First-principles data

compound & space group & case & method & remark & result \\
\hline
La3Se4 & I-43d & Br substituting for Se, 1 in 16 & optB88-vdW & doubtful: it includes the strain energy of another functional's geometry & energy of substitution 0.5 eV \\
Pt2CuIn4 & R-3m & (10-11) surface, 7.4 Å film & HSEsol & - & E$_{vac}$ − E$_{F}$ 4.1 eV \\
Pd4In3 & R-3 & Zn substituting for In, 1 in 12 & HSE06 & - & energy of substitution 0.2 eV \\
tetragonal ZnFeLa$_{2}$C & P4/mmm, No. 123 & - & PBEsol+DMFT & - & largest lasting magnetic moment of any d shell in the paramagnetic regime 0.653 μ_B; largest instantaneous d-shell moment m$_{inst}$ 1.919 μ_B \\